First-principles data

[PBEsol ΔSCF on r2SCAN+rVV10 geometries] anatase TiO2(001) hydroxylated to 4.7 terminal OH groups/nm², C atom (bonded to 3 H and C) of intact adsorbed BuOH, surface coverage 0.78 nm⁻² (remark: not checked against measurements; the real surface's full reconstruction is left out): core-level C 1s binding-energy shift (relative to C bonded to 3 H and C in gaseous BuOH) = -0.37 eV
[PBEsol ΔSCF on r2SCAN+rVV10 geometries] hydroxylated w-ZnO(0001) with a bridging OH coverage of 5.6 nm⁻², C atom (in C2H5; bonded to 2 H and C, and to Zn of the surface) of reacted ZnEt2 (split into C2H5Zn (on O) and C2H5 (on Zn)), surface coverage 0.92 nm⁻² (remark: not checked against measurements; the slab has an unscreened polarization field; other products may be lower): C 1s core-level shift vs. C bonded to 2 H, C and Zn in gas-phase ZnEt2 = -3.00 eV
[r2SCAN ΔSCF on r2SCAN+rVV10 geometries] hydroxylated α-Al2O3 (0001) facet with bridge-bonded OH at a surface concentration of 15.3/nm², C atom (in a molecule with no bond to the surface; bonded to 3 H and N; one of 4 alike) of intact adsorbed W(NtBu)2(NMe2)2, surface coverage 0.73 nm⁻² (remark: not checked against measurements): C 1s chemical shift referenced to C bonded to 3 H and N in gaseous bis(tert-butylimido)bis(dimethylamido)tungsten = -0.89 eV, initial-state part of the C 1s shift (relative to C bonded to 3 H and N in gaseous W(NtBu)2(NMe2)2) = -0.09 eV, final-state (screening) part of the C 1s shift (relative to C bonded to 3 H and N in gaseous W(NtBu)2(NMe2)2) = -0.80 eV
[r2SCAN ΔSCF on r2SCAN+rVV10 geometries] Si0.5Ge0.5(100)-(2×1), with one Cl on each dimer atom, C atom (bonded to H and 2 C; one of 3 alike) of intact adsorbed pyridine, coverage 0.82 per nm² (remark: not checked against measurements; one random arrangement of the alloy; a bond of the surface opens; less sure, as electrons probably drifted into a level that the hole pulls down): C 1s core-level shift with respect to C with H and 2 C neighbors in free pyridine, mean over 3 such atoms = 0.52 eV, final-state (screening) part of the C 1s shift (relative to C bonded to H and 2 C in gaseous pyridine, a mean over 3 such atoms) = -1.69 eV
[PBEsol ΔSCF on r2SCAN+rVV10 geometries] β-Si3N4(0001) surface with 6.0 OH and 6.0 NH groups per nm², C atom (in C8H25N4Zr; bonded to 3 H and N; one of 8 alike) of reacted Zr(NMe2)4 (turned into C8H25N4Zr (with H from the slab, on O)), surface coverage 0.67 nm⁻² (remark: not checked against measurements; the surface is metastable, as it has a lower form; other products may be lower): C 1s CLS relative to gas-phase Zr(NMe2)4 reference (C bonded to 3 H and N, mean over 8 atoms) = 0.11 eV
[RPBE ΔSCF on r2SCAN+rVV10 geometries] adsorbate-free Pt (111) facet, C atom (in CH3; bonded to 3 H, and to Pt of the surface; one of 2 alike) of reacted AlMe3 (split into CH3Al (on Pt) and 2 × CH3 (on Pt)), surface coverage 0.94 nm⁻² (remark: not checked against measurements; other products may be lower): vacuum-referenced C 1s BE shift (adsorbate-free substrate's work function added) from the vapor-phase AlMe3 value for C with bonds to 3 H and Al = -0.87 eV
[HSE06 ΔSCF on r2SCAN+rVV10 geometries] unpassivated germanium (100) in the p(2×2) tilted-dimer structure, C atom (in C4H10N; bonded to 3 H and C; one of 2 alike) of the adsorbed product of the step SiH2(NEt2)2 → SiH2(NEt2)* + NEt2*, surface coverage 0.78 nm⁻² (remark: not checked against measurements; the product may have lower forms): C 1s XPS binding-energy shift relative to C bonded to 3 H and C in gaseous bis(diethylamino)silane (BDEAS) = -0.62 eV
[PBEsol ΔSCF on r2SCAN+rVV10 geometries] hydroxylated m-HfO2(-111) with 2.3 terminal OH, 2.3 bridging OH and 2.3 H2O per nm², C atom (bonded to 2 H, N and C; one of 4 alike) of intact adsorbed Hf(NEtMe)4, surface coverage 0.76 nm⁻² (remark: not checked against measurements; at best metastable, as a reacted form is lower; a bond of the surface opens): XPS chemical shift of C 1s vs. C bonded to 2 H, N and C in Hf(NEtMe)4(g) = -0.86 eV
[PBEsol ΔSCF on r2SCAN+rVV10 geometries] clean RuAl(110), C atom (in C12H13Ru; bonded to H and 2 C, and to 2 Ru of the surface) of reacted (benzene)(1,3-cyclohexadiene)ruthenium (split into C12H13Ru (on Al and Ru) and H (on Ru)), surface coverage 1.00 nm⁻² (remark: not checked against measurements; other products may be lower): core-level C 1s binding-energy shift (relative to C bonded to H, 2 C and Ru in gaseous Ru(C6H6)(chd), a mean over 6 such atoms, after adding the adsorbate-free surface's work function) = -0.76 eV
[r2SCAN ΔSCF on HSE06 geometries] 4H-SiC/SiO2 heterostructure formed on the polar faces, C atom (bonded to 2 H at 1.08 to 1.09 Å and 2 Si at 1.95 to 1.98 Å; bonded to the added H; 0.7 Å into the amorphous SiO2 from the interface at the Si face (0001) of 4H-SiC) at interstitial H (charge 0; spin moment 1 μB; 1.2 Å into the amorphous SiO2 from the interface at the Si face (0001) of 4H-SiC) in a stack (remark: atoms' shifts narrowly missed their lab check; one small model of the interface; the mean of any spin-split line; includes this model's interface dipole): C 1s binding energy shift with respect to the average in the interior of defect-free 4H-SiC = 0.30 eV
[HSE06 ΔSCF on r2SCAN+rVV10 geometries] α-cristobalite SiO2(101) surface with 4.9 single silanol groups per nm², C atom (in C6H17HfN2S; bonded to 2 H, N and C; one of 2 alike) of the adsorbed product of the step O-Hf(NEtMe)3* + H2S → O-Hf(NEtMe)2(SH)* + HNEtMe (earlier: Hf(NEtMe)4 binds at O-H and loses NEtMe as HNEtMe), surface coverage 0.61 nm⁻² (remark: not checked against measurements; the product may have lower forms): XPS chemical shift of C 1s vs. C bonded to 2 H, N and C in Hf(NEtMe)4(g) = -0.27 eV
[r2SCAN ΔSCF on r2SCAN+rVV10 geometries] bare Rh(111), C atom (in C2H6Al; bonded to 3 H and Al) of the adsorbed product of the step AlMe3 → AlMe2* + Me*, coverage 1.01 per nm² (remark: not checked against measurements; the product may have lower forms): vacuum-referenced C 1s BE shift (adsorbate-free substrate's work function added) from the vapor-phase AlMe3 value for C with bonds to 3 H and Al = -0.88 eV, initial-state part of the C 1s shift (relative to C bonded to 3 H and Al in gaseous AlMe3, after adding the adsorbate-free surface's work function) = 1.02 eV, final-state (screening) part of the C 1s shift (relative to C bonded to 3 H and Al in gaseous AlMe3, after adding the adsorbate-free surface's work function) = -1.90 eV
[PBEsol ΔSCF on r2SCAN+rVV10 geometries] bare Ta(110), C atom (bonded to H, N and C, and to Ta of the surface; C-N 1.45 Å, C-C 1.50 Å, C-surface Ta 2.35 Å) of intact adsorbed pyridine, coverage 0.81 per nm² (remark: not checked against measurements): core-level C 1s binding-energy shift (relative to C bonded to H, N and C in gaseous pyridine, after adding the adsorbate-free surface's work function) = -1.70 eV
[PBEsol ΔSCF on r2SCAN+rVV10 geometries] amorphous InGaZnO4 with 6.9 OH per nm², C atom (in C6H16N2Zr; bonded to 3 H and C; one of 2 alike) of the adsorbed product of the step O-H* + O-Zr(NEtMe)3* → (O)2Zr(NEtMe)2* + HNEtMe (earlier: Zr(NEtMe)4 binds at O-H and loses NEtMe as HNEtMe), coverage 0.86 per nm² (remark: not checked against measurements; one small patch, and a learned potential made the glass; the surface is metastable, as it has a lower form; the product may have lower forms): C 1s XPS binding-energy shift relative to C bonded to 3 H and C in gaseous tetrakis(ethylmethylamido)zirconium (TEMAZ) = -0.97 eV
[HSE06 ΔSCF on r2SCAN+rVV10 geometries] hydroxylated β-Ga2O3(010) (5.8 terminal OH/nm², 5.8 bridging OH/nm²), C atom (in C5H5Mg; bonded to H, 2 C and Mg; one of 5 alike) of the adsorbed product of the step O-H* + MgCp2 → O-Mg(C5H5)* + CpH, surface coverage 0.73 nm⁻² (remark: not checked against measurements; the product may have lower forms): C 1s core-level shift with respect to C bound to H, 2 C and Mg in gas-phase magnesocene = -1.12 eV
[r2SCAN ΔSCF on r2SCAN+rVV10 geometries] pristine hexagonal La2O3(0001), C atom (bonded to 2 O and C, and to O and La of the surface) of intact adsorbed acetic acid, surface coverage 0.83 nm⁻² (remark: not checked against measurements; at best metastable, as a reacted form is lower; a little less sure, as it converged slowly): C 1s core-level shift (CLS) from the line of C with bonds to 2 O and to C in gas-phase AcOH = -2.11 eV, ΔBE_final-state(C 1s) vs. C bonded to 2 O and C in AcOH(g) = -2.07 eV
[r2SCAN ΔSCF on r2SCAN+rVV10 geometries] adsorbate-free CoSi2(111) cut to expose an intact Si-Co-Si sandwich layer, C atom (bonded to N and 2 C; one of 2 alike) of intact adsorbed benzotriazole, surface coverage 0.91 nm⁻² (remark: not checked against measurements): core-level C 1s binding-energy shift (relative to C bonded to N and 2 C in gaseous benzotriazole, a mean over 2 such atoms, after adding the adsorbate-free surface's work function) = -0.11 eV, initial-state part of the C 1s shift (relative to C bonded to N and 2 C in gaseous benzotriazole, a mean over 2 such atoms, after adding the adsorbate-free surface's work function) = 2.27 eV, final-state (screening) part of the C 1s shift (relative to C bonded to N and 2 C in gaseous benzotriazole, a mean over 2 such atoms, after adding the adsorbate-free surface's work function) = -2.38 eV
[PBEsol ΔSCF on r2SCAN+rVV10 geometries] Mo(110) with one threefold-site O atom per two top-layer Mo atoms (2×1 periodicity), C atom (in C11H19O2; bonded to O and 2 C; one of 2 alike) of reacted 2,2,6,6-tetramethyl-3,5-heptanedione (enol) (split into C11H19O2 (on Mo) and H (on O)), surface coverage 0.55 nm⁻² (remark: not checked against measurements; other products may be lower): core-level C 1s binding-energy shift (relative to C bonded to O and 2 C in gaseous Hthd, a mean over 2 such atoms, after adding the adsorbate-free surface's work function) = -1.54 eV
[HSE06 ΔSCF on r2SCAN+rVV10 geometries] bixbyite In2O3 exposing an adsorbate-free (111) plane, C atom (bonded to H, O and 2 C) of intact adsorbed iPrOH, surface coverage 0.56 nm⁻² (remark: not checked against measurements): C 1s ΔBE relative to C bonded to H, O and 2 C in gaseous isopropyl alcohol = -0.16 eV
[r2SCAN ΔSCF on r2SCAN+rVV10 geometries] clean AlN(10-10), C atom (in C12H10Co2O6; bonded to H, 2 C and 2 Co) of reacted dicobalt hexacarbonyl tert-butylacetylene (rearranged), surface coverage 0.59 nm⁻² (remark: not checked against measurements; other products may be lower; less sure, as electrons probably drifted into a level that the hole pulls down): core-level C 1s binding-energy shift (relative to C bonded to H, C and 2 Co in gaseous CCTBA) = 0.12 eV, final-state (screening) part of the C 1s shift (relative to C bonded to H, C and 2 Co in gaseous CCTBA) = -0.80 eV
[HSE06 ΔSCF on r2SCAN+rVV10 geometries] bare GaAs(110), C atom (bonded to H and 2 C; one of 5 alike) of intact adsorbed aniline, coverage 0.74 per nm² (remark: not checked against measurements; less sure, as electrons probably drifted into a level that the hole pulls down): C 1s BE shift vs. C bound to H and 2 C in aniline vapor, averaged over 5 such atoms = 0.00 eV
[r2SCAN ΔSCF on r2SCAN+rVV10 geometries] bare Co(0001), C atom (in C6H15NSi; bonded to 3 H and C; one of 4 alike) of reacted SiH3(NiPr2) (split into C6H15NSi (on Co) and 2 × H (on Co)), coverage 1.19 per nm² (remark: not checked against measurements; other products may be lower; the hole is probably overscreened in this small cell; a charge-transfer final state, so the main line may lie higher): work-function-corrected C 1s BE shift (adsorbate-free surface Φ added) relative to C bonded to 3 H and C in gas-phase SiH3(NiPr2) = 0.03 eV
[HSE06 ΔSCF on r2SCAN geometries] 4H-SiC in P63mc, #186, (Ga_Si + O_C) complex, 4H polytype, charge -1, on the C site with 4 Si at 1.89 Å and the Si site with 4 C at 1.89 to 1.90 Å, atom: C with 3 Si at 1.84 to 1.85 Å and 1 Ga at 1.98 Å, 2.0 Å from the defect (remark: such values missed their lab check): ΔE_B(C 1s) relative to the same site in the perfect lattice = -0.93 eV, ΔE_B(C 1s) relative to the perfect-crystal C site average = -0.91 eV
[RPBE ΔSCF on r2SCAN+rVV10 geometries] bare C54-phase TiSi2(001), C atom (in C3CoO3; bonded to O and Co, and to Ti of the surface; one of 2 alike) of reacted Co(CO)3(NO) (split into C3CoO3 (on Si and Ti), N (on Si and Ti) and O (on Si and Ti)), surface coverage 0.64 nm⁻² (remark: not checked against measurements; the thin slab distorts; the surface is metastable, as it has a lower form; other products may be lower): C 1s CLS with the bare substrate's work function added, vs. gaseous Co(CO)3(NO) (C site bonded to O and Co) = -3.85 eV